Calculated properties

## orthorhombic K2BaHgSb2 in Pmc21, #26
HSE06 results
calculated least direct gap: 0.35 eV

## monoclinic zinc tungstate in P2/c, #13
r²SCANh results
calculated least direct gap: 4.24 eV
calculated band gap with spin-orbit coupling: 4.19 eV
density: 7.96 g/cm³
energy above competing phases: -56 meV/atom
observed: density = 7.87 g/cm³

## trigonal MgZnTe2 in P3m1, #156
HSE06 results
calculated least direct gap: 2.29 eV
calculated band gap with spin-orbit coupling: 1.99 eV

## monoclinic Rb12Th6Se19 in Cm, #8
HSE06 results
calculated least direct gap: 2.98 eV
calculated band gap with spin-orbit coupling: 2.88 eV